Calculated properties

Crystal; Space group; System; Theory; Remark; Result
CoSi2; Fm-3m; free-standing 0.61 nm thick (111) film, 6 atomic layers, both faces Si-terminated and cut 0.77 Å above the next Co layer, with 8.2 F atoms/nm² adsorbed in an ordered layer on the top face, 300 K, current along [1-21]; PBEsol on rescaled r2SCAN geometries; not checked against measurements; G_ball/W (ΔE_F = +0.1 eV) 3.99 G₀/nm
gas-phase dissociation WO2(OtBu)2 → WO(OtBu)2 + O; -; -; r2SCAN-D4//ωB97X-D3(BJ); not checked against measurements; bond strength (BDE, 0 K) 7.32 eV
ScAl₇N₈; Cm; point defect Re_{Al}, an ordered alloy, on the 2a site with 4 N neighbours at a mean 1.91 Å; HSE06; "spin-orbit coupling matters here, and is left out; less sure for a partly filled d or f shell; a charge may not be stable; the host's gap may be too narrow"; "(2-/3-) CTL above the VBM 5.19 eV; (2-/3-) CTL below the CBM 0.16 eV"
cubic zinc-blende ZnO with 25% of the cations substituted by Na and 25% by Al; -; stress-free, one quasi-random Zn24Na12Al12O48 cell; r2SCAN+rVV10; -; "effective coordination number of Zn 3.6; mean bond length of zinc atoms 1.956 Å; effective coordination number of Al 3.9; mean bond length of aluminum atoms 1.783 Å; effective coordination number of Na 3.9; mean bond length of sodium atoms 2.184 Å"
niobium mononitride; P6̄m2; Crᵢ diffusion; r2SCAN; not checked against measurements; "activation energy for migration in three dimensions 2.77 eV; solution energy at the highest saddle point, relative to bulk Cr 10.59 eV"
rutile GeO2; P42/mnm; Zn on Ge's site, charge +1, spin 3/2, about C2h symmetry, nucleus: O with 3 Ge at 1.89 to 1.90 Å, 2.62 Å from the atom with the most spin, mean of 4 alike; HSE06; -; p-projected spin magnetization within the atom's PAW sphere 0.030 electrons
thermal ALD of Ni2Al3 on Al-terminated Ni2Al3(10-11) from Ni(dmap)2, then Al(C2H5)3; -; doses: 10 Pa for 2 s then 100 Pa for 10 s, with 5 s purges, dmap: 1-dimethylamino-2-propoxide; a mean-field microkinetic model on RPBE//rev-vdW-DF2 (worse than guessing on published processes); "this model missed its lab check; growth from the precursor alone may be false; the precursor already loosens a ligand as it lands; the model has no sink for the precursor's carbon, so any that stays limits growth; saturation is unsure, as dense layers rebuild the surface; unlimited, CVD-like growth from an endless supply of gas, with solid C favoured"; "net per-cycle Al growth at 300 °C 12 atoms/nm²; net per-cycle Ni growth at 300 °C 8.4 atoms/nm²"
(La, P):HfO₂, antipolar orthorhombic Pbca, La/(all cations) = 9.38%, P/(all cations) = 9.38%; -; stress-free, one quasi-random Hf26La3P3O64 cell; HSE06 on r2SCAN+rVV10 geometries; not checked against measurements; calculated energy gap (counting any defect levels) 5.31 eV
the reactant complex of the gas-phase ligand exchange B(CH3)3 + Si(CH3)3(N(CH3)2) → B(CH3)2(N(CH3)2) + Si(CH3)4; -; singlet; ωB97M-V//ωB97X-D3(BJ); not checked against measurements; enthalpy relative to the separated reactants at 298 K -43.6 kJ mol⁻¹
amorphous ZrSiO₄ with one added Rh atom; -; charge +3, Fermi level at mid-gap, mean over cells' lowest sites; r2SCAN+rVV10 on r2SCAN geometries; "not checked against measurements; a learned potential made the glass"; "insertion energy relative to bulk Rh 3.20 eV; E_sol vs. isolated Rh atom -2.59 eV"
water-induced Ge–O bond scission in the SiGe-oxide model cluster Ge(OH)₃-OSiH₃ in aqueous media; -; 6 further explicit waters, in pure water, associative path; PBE0-D3(BJ)/SMD//B3LYP-D4; this method missed its lab check; Gibbs energy ΔG of the post-reactive complex relative to the reactants at infinite separation (25 °C) 12.7 kJ mol⁻¹
the reaction Sc(CH3NCH2)(N(CH3)2)2* → Sc(N(CH3)2)2* + CH3NCH2* on Sc/Si-terminated ScSi(010) (axes c < a < b); -; -; rev-vdW-DF2; "this method missed its lab check; further bonds break past the saddle"; activation energy from the adsorbed reactant 1.84 eV
amorphous indium-zinc oxide (5:1 In:Zn); -; "In atom (bonded to 5 O; 3.40 Å from the defect) at an O vacancy holding two H (charge 0; as two H on metals; the missing O was bonded to 2 In and 1 Zn; nearest metals Zn at 1.9 Å, In at 2.2 Å, In at 2.4 Å, Zn at 3.2 Å and In at 3.4 Å)"; r2SCAN; "not checked against measurements; a learned potential made the glass; the structure isn't a minimum in HSE06; with the core hole its sign may differ"; "In 1s binding energy shift without final-state effects, relative to the In average in the defect-free film 0.27 eV; initial-state In 1s core-level shift (CLS) from the same atom's binding energy in the pristine structure -0.04 eV"
tetragonal BaTiO3; P4mm; interstitial W; HSE06; "the perfect host is probably unstable at 0 K; the guest may have taken a host atom's site; this charge state isn't settled"; nearest-neighbour distance d_NN of W (neighbour: O), charge 0 2.05 Å
wurtzite GaN with 4.17% Be and 4.17% Hf on the cation sublattice; -; stress-free, one quasi-random Ga44Be2Hf2N48 cell, single domain; r2SCAN+rVV10; not checked against measurements; "stiffness matrix element C11 351 GPa; stiffness matrix element C12 136 GPa; stiffness matrix element C13 104 GPa; stiffness matrix element C33 380 GPa; stiffness matrix element C44 93 GPa"
clean Cu(100); -; "surface Cu atom (bonded to H and 8 Cu, and to Si of the adsorbate; 0.1 Å above the adsorbate-free surface's top heavy atom) beside reacted SiHCl3 (split into Cl2HSi (on Cu) and Cl (on Cu)), coverage 0.99 per nm²"; PBEsol ΔSCF on r2SCAN+rVV10 geometries; "its lab check passed, but had no case like this; other products may be lower"; "Cu 2p3/2 BE (vs. E_F, one-point calibration to experiment) 933.06 eV; Cu 2p3/2 binding energy shift relative to the substrate peak 0.24 eV"
AlH3(N(CH3)3) adsorbed on Ru(0001) precovered with 2.5 acac per nm²; -; 1.59 nm² cell, acac: acetylacetonate; RPBE//rev-vdW-DF2; the same calculation in rev-vdW-DF2 missed its lab check on clean surfaces; E_ad (negative = bound) -1.60 eV
near-interface O interstitial at Al₂O₃ on GaN(0001); -; 5.4 Å into the GaN from interface 2, the N face, (000-1), of GaN against Al2O3, bonded to 4 Ga at charge +2, bonded to 2 Ga + 1 N at charge 0; TASK; "one site in one model; shallow levels aren't counted; includes a wider rearrangement of the stack; the defect moves or rebonds away from this site"; "stable charge state q at E_F = E_V (GaN) 2 e; q (E_F at GaN CBM) 0.00 e"
B1 CaO with 1 substitutional Ba on the Ca sublattice per 16-formula-unit supercell; -; stress-free, space group Im-3m, pseudocubic axes a ≤ b ≤ c; PBEsol; not checked against measurements; "unit-cell dimension a 4.820 Å; b-axis lattice constant 4.820 Å; lattice constant c 4.820 Å; volume per formula unit 27.99 Å3"
α-cristobalite SiO₂(101) slab with 4.9 single Si–OH groups per square nanometer of surface; -; "reaction O-SnI3* + H2O → O-SnI2(OH)* + HI (co-reactant's ligand exchange; following O-H* + SnI4 → O-SnI3* + HI; the grafted Sn is bonded to one O of the surface), 1.63 nm² cell"; HSE06-D3(BJ)//r2SCAN+rVV10 with a CCSD(T) cluster correction; "r2SCAN+rVV10 missed its lab check on barriers; the saddle may be that of another motion"; "energy barrier relative to the adsorbed reactants 1.26 eV; ΔE‡ relative to separated reactants 0.56 eV; reverse activation energy from an intermediate 0.28 eV; maximum rise in energy from any state to a later one on the full reaction and desorption profile 1.40 eV"
amorphous indium-gallium oxide (1:2 In:Ga); -; "O atom (bonded to 1 In and 2 Ga; 2.87 Å from the defect) at an O vacancy with one H 3.6 Å away (charge -1; as H on metal; the missing O was bonded to 1 In and 2 Ga; the metals nearest to the vacant site are In at 1.5 Å, Ga at 1.7 Å, In at 2.5 Å, Ga at 3.0 Å and Ga at 3.3 Å)"; HSE06 on r2SCAN geometries; "such values missed their lab check; a learned potential made the glass; metals trap two of the electrons, and in HSE06 such forms are almost never as stable as charge +1"; ¹⁷O QCC (C_Q) 5.36 MHz
hafnium mononitride; Fm3̄m; point defect Mg_{Hf}, rich limits set by the pure elements or spontaneous vacancies, ignoring other compounds; r2SCAN; not checked against measurements; "dissolution energy of Mg from bulk Mg (Hf-rich) 0.15 eV; dissolution energy of Mg from bulk Mg (N-rich) -0.74 eV"
amorphous InGaZnO_x (In/Ga/Zn molar ratio 1/4/1); -; "Ga atom (bonded to 4 O; 3.86 Å from the defect) at interstitial H (charge -1; as a hydroxyl; nearest metals Ga at 2.4 Å, Ga at 2.5 Å, Ga at 2.6 Å, Ga at 3.0 Å and In at 3.1 Å)"; HSE06 on r2SCAN geometries; "such values missed their lab check; a learned potential made the glass; metals trap two of the electrons, and in HSE06 such forms are almost never as stable as charge +1"; quadrupole interaction constant C_Q of the ⁷¹Ga nucleus 6.9 MHz
amorphous gallium-zinc oxide (2:1 Ga:Zn); -; "O atom (bonded to 1 Ga and 3 Zn; 3.96 Å from the defect) at interstitial H (charge -1; as a hydroxyl; nearest metals Zn at 2.3 Å, Ga at 2.4 Å, Ga at 2.5 Å, Ga at 2.7 Å and Ga at 2.8 Å)"; r2SCAN; "not checked against measurements; a learned potential made the glass; metals trap two of the electrons; includes a lasting rearrangement of the glass; without the cell's charged background, about 0.2 eV higher per unit of positive charge; with the core hole its sign may differ"; "O 1s binding energy shift without final-state effects, relative to the O average in the defect-free film 0.21 eV; initial-state O 1s core-level shift (CLS) from the same atom's binding energy in the pristine structure 0.02 eV"
gallium(III) phosphide; F4̄3m; Si_P at the perfect screw dislocation, Burgers vector 1/2⟨110⟩, line along ⟨110⟩, core structure: glide set, reconstructed with a double period, one defect per 15.4 Å of line; r2SCAN; this method missed its lab check in Si; "binding energy to the dislocation (positive = attractive) at a Fermi level 0.16 eV above the VBM 1.28 eV; binding energy to the dislocation (positive = attractive) at a Fermi level 1.38 eV above the VBM 0.73 eV"
(001) facet of SnF₄; -; ligand transfer F* + AlCl2(CH3) → Cl* + AlFCl(CH3), which hands Cl to a top Sn atom (originally bonded to 6 F), 1.65 nm² cell; r2SCAN+rVV10; -; "chlorine-tin distance in the transition-state geometry, for the bond that forms 2.32 Å; aluminum-fluorine distance in the transition-state geometry, for the bond that forms 2.32 Å; r(Al-Cl) at the TS, bond broken 2.64 Å; r(F-Sn) at the TS, bond broken 2.32 Å; lower bound on ν‡, the imaginary frequency at the saddle point 144 1/cm"
hydroxylated monoclinic HfO2(-111), with 2.3 terminal OH and 2.3 bridging OH per nm²; -; "reaction O-SiH(NMe2)2* + H2O → O-SiH(NMe2)(OH)* + HNMe2 (co-reactant's ligand exchange; following O-H* + SiH(NMe2)3 → O-SiH(NMe2)2* + HNMe2; the grafted Si is bonded to one O of the surface), 1.31 nm² cell"; RPBE//r2SCAN+rVV10; "r2SCAN+rVV10 missed its lab check on barriers; a higher saddle may lie on the way; the barrier may be largely the molecule's release from another site; the by-product is still bonded"; activation barrier for the reverse reaction, starting from the adsorbed products 0.59 eV
AlH₂* + CuI* → AlH₂I* + Cu* on Al/Cu-terminated θ-CuAl₂(101); -; -; harmonic transition-state theory on RPBE//rev-vdW-DF2; -; "200 °C forward rate constant per site at unit coverages, log10(k/s⁻¹) 10.0; 300 °C forward rate constant per site at unit coverages, log10(k/s⁻¹) 10.4; 400 °C forward rate constant per site at unit coverages, log10(k/s⁻¹) 10.6; log10 of the reverse rate constant in s⁻¹ at 300 °C, per site at unit coverages 10.1"
gas-phase dissociative ionization e⁻ + IrCp(vtms)(CO) → IrCp(CO)⁺ + SiMe3(vinyl) + 2 e⁻; -; vtms: vinyltrimethylsilane; B2GP-PLYP-D3(BJ)//ωB97X-D3(BJ); not checked against measurements; thermochemical threshold at 0 K 9.94 eV
t-phase Hf₀.₂₅Zr₀.₇₅O₂ (P42/nmc) with 12.5% Sc (cation-site basis) and 3.12% compensating O vacancies (O-site basis); -; stress-free, one quasi-random Zr21Hf7Sc4O62 cell; r2SCAN+rVV10; -; "effective coordination number of O 3.5; mean bond length of oxygen atoms 2.157 Å"
Pca2₁ Hf₀.₅Zr₀.₅O₂; -; (011) film at -1% biaxial strain, one quasi-random Hf16Zr16O64 cell, uniform polarization reversal with oxygen crossing the cation planes, through Pbcm; HSE06 on r2SCAN+rVV10 geometries; -; calculated energy gap (at the transition state) 5.75 eV
Ga₂O₃ in the amorphous phase; -; "O atom (bonded to 3 Ga; 3.29 Å from the defect) at interstitial H (charge -1; as H on metal; nearest metals Ga at 1.6 Å, Ga at 1.8 Å, Ga at 3.3 Å, Ga at 3.3 Å and Ga at 3.4 Å)"; HSE06 on r2SCAN geometries; "such values missed their lab check; a learned potential made the glass; usually not the lowest form at this charge"; ¹⁷O QCC (C_Q) 4.47 MHz